Computed values

According to r²SCAN, the point defect Si_Al (site 3 of 4) in NiCu3Al2 (space group #156) (25% Si doping) has a lattice parameter a of 2.655 Å, a c-axis lattice parameter of 24.19 Å, an average of the 12 shortest interatomic distances from the doping site of 2.626 Å and a change in cell volume per atom of -1.310 %.
At the r²SCAN level, BaRh4O8 (space group #166) shows a lattice parameter a of 6.132 Å and a c-axis lattice parameter of 18.28 Å.
According to LDA, the point defect Mg_Sr in Sr2OsH6 (space group #225) (substitution level 1/8) has a computed width of the largest electronic gap close to EF of 2.348 eV and a computed energy gap between occupied and unoccupied states of 2.348 eV.
At the MACE-MPA-0 (machine-learned potential) level, MgYPd5AsP (space group #99) shows a VRH shear modulus G of 33.01 GPa, a VRH Young's modulus of 90.40 GPa, a maximum zone-centre phonon frequency ω_max of the modelled cell of 293.6 cm⁻¹, a formation energy referenced to the P4/mmm phases of MgYPd5P2 and MgYPd5As2 of 5.566 meV/atom, a Poisson's ratio (Hill) of 0.369 and an aggregate compressional wave velocity VP of 4.367 km/s.
At the WC level, Co substituting for Si in reidite (ZrSiO4) (space group I41/a) (1 in 4) shows a computed width of the largest electronic gap close to EF of 1.744 eV and a computed energy gap between occupied and unoccupied states of 0.000 eV. In experiments on undoped ZrSiO4 (phase not stated), the band gap is 6.5 eV (approximate).
According to r²SCAN, the point defect Nb_Ti in Zr3TiWSi3 (space group #188) (substitution level 1/4) has a density of states within about 0.4 eV of the Fermi energy of 0.550 states/eV per atom.
At the HSE06 level, BaCaCoNaN (space group Imma) shows a computed electronic band gap of 0.0 eV.
At the r²SCAN level, the point defect Ru_Zn (site 3 of 3) in tetragonal trizinc diphosphide (substitution level 1/24) shows a substitution energy E_sub of 1.6 eV.
According to r²SCAN, La5CS4 (space group #87) has a heat of formation of -2.0 eV atom⁻¹.
At the r²SCAN level, the point defect Vac_Nb⁰ in ZrTa2NbN4 (space group #187) (32-atom simulation cell) shows a density of states within about 0.4 eV of the Fermi energy of 0.328 states/eV per atom.
At the HSE06 level, the point defect Y_i⁰ in Y2Zn4GaAl3 (space group #115) (30-atom simulation cell) shows a density of states within about 0.4 eV of the Fermi energy of 0.258 states/eV per atom.
According to SOGGA, Te substituting for Se (next to 2 Sc and 4 Y) in YScSe2 (space group P4/mmm) (1 in 16) has a substitution energy E_sub of 1.3 eV.
According to SCAN+rVV10, InGaS2Se (space group #36) has a me* of 0.21 m_e.
At the MACE-MPA-0 (machine-learned potential) level, the point defect Vac_Ge⁰ (site 1 of 4) in RhNi3Ge4 (space group #6) (pure-element reservoirs, 32-atom supercell) shows an E_f of 1.9 eV.
At the optB88-vdW level, a (100)-oriented SrPd2InSi surface (space group #129) (6.5 Å thick layer) shows a computed electronic band gap of 0.0 eV.
At the PBEsol level, the point defect Mg_In in U2Ni2In (space group #127) (substitution level 1/6) shows a density of states within about 0.4 eV of the Fermi energy of 2.424 states/eV per atom, a total spin magnetic moment of the cell of 12.12 Bohr magnetons and a max. atomic spin moment ms of 1.011 Bohr magnetons.